Calculated properties

At the LDA level, ZrGa [Pnma] shows a density of states within about 0.2 eV of the Fermi energy of 0.567 states/eV per atom.